Computed values

| compound | space group | method | remark | net spin moment [Bohr magnetons per atom] |
|---|---|---|---|---|
| InO(OH) | Pmn21 | r2SCAN+rVV10 | - | 0.00 |
| Cu₂Te₃ | C2/m, #12 | vdW-DF-cx | - | 0.00 |
| C15 NaPt2 | Fd-3m | r2SCAN | - | 0.00 |
| Tl₂SnCl₆ (thallium hexachlorostannate) | Fm3̄m, #225 | r2SCAN+rVV10 | - | 0.00 |
| FeB-type hafnium monosilicide | Pnma, #62 | PBEsol | - | 0.00 |
| NaBa2IO6 | Fm-3m | r2SCAN | - | 0.00 |
| Sc2CoIn | P4/mmm | r2SCAN | the magnetic order is undecided | 0.25 |
| NiCa₂Si | Amm2, #38 | r2SCAN | the magnetic order is undecided | 0.00 |